Simulation summary

Q: What does r2SCAN meta-GGA give for Y2CuSn (P4/mmm) (lattice parameters set to Y2AgSn values)?
A: The mean distance to the nearest neighbour is 3.213 Å and the mean distance from the Cu site to its 14 nearest neighbours is 3.424 Å.

Q: What does r2SCAN meta-GGA give for MoCd4 (Im-3m) (lattice parameters set to MoIn4 values)?
A: The mean distance to the nearest neighbour is 2.753 Å and the mean distance from the Cd site to its 2 nearest neighbours is 2.753 Å.

Q: What does r2SCAN meta-GGA give for Ni2Ru3 (R-3m) (on the lattice of Ni2Cu3)?
A: The mean distance to the nearest neighbour is 2.479 Å and the mean distance from the Ru site to its 12 nearest neighbours is 2.499 Å.

Task: estimate the r²SCAN+D3(BJ) result for BiSb3S4Te2 (Cm) (uniaxial ε_[010] = +2%, ε⊥ = 0).
Answer: mean distance to the nearest neighbour 2.752 Å, shortest distance from Bi to its first shell of neighbours 2.806 Å and longest distance from Bi to its first shell of neighbours 2.892 Å

Q: What does r2SCAN meta-GGA give for Sn3GeSi (R3m) (+3.6% shear strain between [1-100] and [0001])?
A: The mean distance to the nearest neighbour is 2.602 Å, the shortest distance from Si to its first shell of neighbours is 2.405 Å and the longest distance from Si to its first shell of neighbours is 2.664 Å.

Q: What does r2SCAN meta-GGA give for L12 TaRh3 (Pm-3m) (+2.4% uniaxial strain along [001], other dimensions held)?
A: The mean distance to the nearest neighbour is 2.732 Å, the shortest distance from Rh to its first shell of neighbours is 2.732 Å and the longest distance from Rh to its first shell of neighbours is 2.765 Å.

Task: estimate the r2SCAN meta-GGA result for GaBiO4 (Cmmm) (lattice parameters set to InBiO4 values).
Answer: mean distance to the nearest neighbour 2.109 Å and mean distance from the Ga site to its 6 nearest neighbours 2.096 Å

Task: estimate the HSE06 hybrid DFT result for Ag3AuTeSe (R3) (+1.6% (0001) biaxial strain, out-of-plane dimension fixed).
Answer: mean distance to the nearest neighbour 2.628 Å, shortest distance from Ag to its first shell of neighbours 2.741 Å and longest distance from Ag to its first shell of neighbours 3.194 Å

Task: estimate the r2SCAN meta-GGA result for CaAg3Ga (I4mm) (lattice parameters set to SrAg3Ga values).
Answer: mean distance to the nearest neighbour 2.728 Å and mean distance from the Ca site to its 18 nearest neighbours 3.549 Å

Task: estimate the r2SCAN meta-GGA result for TiAlSi (P-62m) (lattice parameters set to ScAlSi values).
Answer: mean distance to the nearest neighbour 2.575 Å and mean distance from the Ti site to its 11 nearest neighbours 2.929 Å

Task: estimate the r2SCAN meta-GGA result for VNi2Si2 (I4/mmm) (on the lattice of TaNi2Si2).
Answer: mean distance to the nearest neighbour 2.344 Å and mean distance from the V site to its 16 nearest neighbours 2.910 Å

Q: What does r2SCAN meta-GGA give for SrCuSb (P-6m2) (lattice parameters set to SrPtSb values)?
A: The mean distance to the nearest neighbour is 2.899 Å and the mean distance from the Cu site to its 3 nearest neighbours is 2.616 Å.